Simulation summary

r2SCAN predicts that ZrMoSe4 [Cm] (remark: doubtful: it includes the strain energy of another functional's geometry) has a formation enthalpy of -1.0 eV/atom. PET-OMat-S (machine-learned potential) gives WHf2S6 [P-31m] a formation enthalpy of -1.0 eV/atom. r2SCAN predicts that SnZnSCl2 [#63] (remark: doubtful: it includes the strain energy of another functional's geometry) has a formation enthalpy of -1.0 eV/atom. HSE06 predicts that the Ba-Pd-Au compound Ba4PdAu [#15] (remark: doubtful: it includes the strain energy of another functional's geometry) has a formation enthalpy of -0.5 eV/atom.